Compound & Symmetry & Theory & Remark & Net magnetic moment [μB/atom] \\
\hline
orthorhombic Bi$_2$Ca & Cmcm & r2SCAN+rVV10 & - & 0.00 \\
tetragonal LiPd$_2$Zr & P4/mmm & r2SCAN meta-GGA & - & 0.00 \\
tetragonal BaITe & P4/nmm & r2SCAN+rVV10 & - & 0.00 \\
hexagonal Ba$_3$Nb$_2$O$_9$Ra & P6$_3$/m & r2SCAN+rVV10 & - & 0.00 \\
CeNd2TiO7 & Cmc21 & r2SCAN meta-GGA & 4f moments left out & 0.00 \\
hexagonal Cd$_3$Pd$_2$Y & P6/mmm & DFT (PBE) & - & 0.00 \\
Tl3TaSe4 & I-43m & r2SCAN+rVV10 & - & 0.00 \\
tetragonal BHNi$_2$ & I4/mcm & r2SCAN meta-GGA & - & 0.00 \\
monoclinic HgNbO$_3$ & C2/m & r2SCAN+D4 & - & 0.00 \\
tetragonal I$_2$PSbZn$_4$ & I$\bar{4}$ & r2SCAN meta-GGA & - & 0.00 \\
cubic As$_2$O$_9$Si$_3$ & I$\bar{4}$3m & r2SCAN+rVV10 & - & 0.00 \\
SnCl2F2 & Cmce & rev-vdW-DF2 & - & 0.00 \\
trigonal P$_2$ThZn & P3m1 & HSE06 hybrid DFT & - & 0.00 \\
tetragonal GaMg$_2$ScY$_2$ & P4/mmm & DFT (PBEsol) & - & 0.00 \\
AgBCl4 & I-4 & DFT (PBEsol) & - & 0.00 \\
rhombohedral Cl$_6$Cs$_2$GeSn & R3m & r2SCAN+rVV10 & - & 0.00 \\
Tl2ZrS3 & P21/m & r2SCAN meta-GGA & - & 0.00 \\
rhombohedral CClLa$_2$ & R$\bar{3}$m & r2SCAN meta-GGA & - & 0.00 \\
cubic Lu$_4$MgNi & F$\bar{4}$3m & r2SCAN meta-GGA & - & 0.00 \\
Cd3In2Te6 & Cm & r2SCAN+rVV10 & - & 0.00 \\
orthorhombic B$_6$GdMnNi & Imm2 & r2SCAN meta-GGA & - & 0.56 \\
cubic Cs$_2$H$_6$RhTl & Fm$\bar{3}$m & r2SCAN+rVV10 & - & 0.00 \\
monoclinic Cs$_4$Se$_{14}$Zr$_3$ & C2/c & r2SCAN+rVV10 & - & 0.00 \\
tetragonal BrHgK & P4/nmm & HSE06 hybrid DFT & - & 0.00 \\